Computed values

Q: What does r2SCAN+rVV10 give for Mg4H2O5 in #164?
A: The calculated energy gap is 5.1 eV.

Task: estimate the DFT-PBEsol result for a 2D sheet of GeSb2Se2Te2 (biaxially strained in plane by +0.75%) (remark: doubtful).
Answer: VBM depth below vacuum 5.8 eV

Task: estimate the DFT-PBEsol result for AlInO3 in #161.
Answer: D_calc 6.148 g cm⁻³, mean NN distance 1.938 Å, unit cell dimension a 5.153 Å, unit-cell parameter c 13.38 Å and mean bond length between the In site and its 6 nearest neighbours 2.190 Å

Q: What does DFT-r2SCAN give for NbScS4 in #10 (+2.25% (100) biaxial strain)?
A: The calculated energy gap is 0.0 eV.

Q: What does MACE-MPA-0 (machine-learned potential) give for SnSiO4 in #4?
A: The cell volume per atom is 16 Å3/atom.

Q: What does DFT-PBEsol give for Ga3InN4 in #221?
A: The E_form is 0.0 eV atom⁻¹.

Task: estimate the PBE+D3(BJ) result for MoSeTe in #187 (P-6m2 chemical order, 7% hetero-pairs).
Answer: energy relative to the P-6m2 ordering with 0% unlike pairs -0.922 meV atom⁻¹

Q: What does DFT-PBEsol give for chalcopyrite silver indium disulfide (-1% (110) biaxial strain) (remark: doubtful: the gap is so narrow that the bands may be inverted)?
A: The hole eff. mass (directional harmonic avg.) is 0.149 m0.

Task: estimate the DFT-PBE result for AlGa2P3 in #21.
Answer: unit cell dimension a 5.506 Å, lattice parameter b 16.52 Å, unit-cell parameter c 5.504 Å, D_calc 3.442 g cm⁻³ and mean NN distance 2.381 Å

Q: What does DFT-PBEsol give for a 2D sheet of lead dibromide?
A: The unit cell dimension a is 4.373 Å, the mean NN distance is 3.026 Å and the vertical height h between the lowest and highest atoms is 3.337 Å.

Q: What does GFN1-xTB (tight binding) give for W2SSe3 in #187 (uniaxially strained by -3% along [11-20], zero transverse strain)?
A: The calculated energy gap is 0.5 eV.

Task: estimate the DFT-PBE result for beta-plumbic oxide (uniaxially strained by -3% along [001], zero transverse strain).
Answer: lowest q = 0 optical phonon frequency ν_opt (minus sign if imaginary) -47.51 1/cm